Computed values

formula; space group; theory; remark; energy of mixing from Pd2Ge and Pd2Si in the P-62m structure [meV/atom]
GePd6Si2; P-6; DFT-PBE; doubtful: it includes the strain energy of another functional's geometry; -14.91